At the DFT-r2SCAN level, Hg2CdF6 (I4/mmm) shows an electronic permittivity by r2SCAN of 3.12.

According to DFT-PBE, the (100) surface of rock-salt LaSb (Fm-3m) has a work function of 3.83 eV.

At the DFT-r2SCAN level, the (001) surface of LaScAu (Pnma) shows a work function of 2.78 eV.

According to r2SCAN, a crystal of ZnTe grown at anion share 0 and a temperature of 500 °C, with arsenic doping of 10^17.5 per cm³ has a log10 of the holes per cm³ of 17.42 and a supersaturation of -0.666 eV.

According to optB86b-vdW, InSnF<sub>3</sub> (P-1) has a net moment of 0.00 μB per atom.

According to r2SCAN+rVV10, La4O4ICl3 (P4mm) has a net moment of 0.00 μB per atom.

According to DFT-r2SCAN, wolframite-type ScNbO<sub>4</sub> has a density of 4.80 g/cm³, an energy above competing phases of -54 meV/atom and a cohesive energy of 7.00 eV/atom.

At the optB86b-vdW level, La<sub>3</sub>PtTeI<sub>2</sub> (R3m) shows a volume of 34.6 Å³ per atom.